Simulation summary

r2SCAN run on rhombohedral Y6WO12 (R-3), -1% uniaxial strain along [0001] finished: calculated lowest direct bandgap = 3.500 eV
LDA run on monoclinic C10H8I2N2Pt (C2/c), at 0.5 GPa (remark: doubtful) finished: conduction-band effective mass = 2.43 mₑ
rigid-ion Morse (force field) run on ilmenite-type MnGeO3, -0.5% biaxial strain in the (0001) plane finished: energy difference ΔE with respect to the unstrained lattice = 0.710 meV atom⁻¹, average in-plane normal stress (+ tensile, − compressive) = -2.172 GPa
MACE-MPA-0 (machine-learned potential) run on orthorhombic Ba4Cu (Fdd2) finished: cell volume per atom = 54.7 Å³ per atom
r2SCAN run on rhombohedral Ca2Ni6SiC (R-3m) finished: E_form = -0.31 eV/atom
PBEsol run on rhombohedral K2BaSnI6 (R3), at 4 GPa finished: directionally averaged hole effective mass (harmonic mean) = 1.463 mₑ
PBEsol run on Mn2Mo3Pt2Ni3 (P4/mmm) finished: bulk modulus B = 216 GPa
PET-OMat-S (machine-learned potential) run on tetragonal Ag7Pd2 (I4/mmm) finished: E_form = -0.04 eV/atom
r2SCAN run on orthorhombic FeTeMoO6 (P2_12_12) (remark: not the ground state) finished: magnetic moment = 0.44 μB per atom
BEEF-vdW run on tetragonal Pb2CaNSb (P4/mmm) finished: calculated E_gap = 0.00 eV
r2SCAN run on BaLa2SnO6 (R-3) finished: conduction-band effective mass = 0.54 mₑ
rev-vdW-DF2 run on Mn2CP2O2 (C2/m) finished: magnetic moment = 0.00 μB per atom
PBEsol run on Ni3Sn4 (P-3m1), on the lattice of Ge3Sn4 (remark: doubtful: the average over energy may be far from the value at the Fermi level itself, and can even change the other way) finished: D(E) averaged from about 0.2 eV below to about 0.2 eV above EF = 0.602 states/eV per atom
r2SCAN run on As2Sb2STe5, sheet finished: VBM depth below vacuum = 4.64 eV
HSE06 run on wurtzstannite Cu2HgGeS4, +1.5% biaxial strain in the (010) plane finished: calculated lowest direct bandgap = 1.210 eV, energy difference ΔE with respect to the unstrained lattice = 3.383 meV atom⁻¹, average in-plane normal stress (+ tensile, − compressive) = 1.879 GPa [lab value: unstrained Cu2HgGeS4 (high-temperature orthorhombic, Pmn21): band gap = 1.6 eV]
HSE06 run on orthorhombic MnCo3Pd (Imm2) (remark: doubtful: the result may owe much to the strain of another method's geometry) finished: magnetic moment = 1.99 μB per atom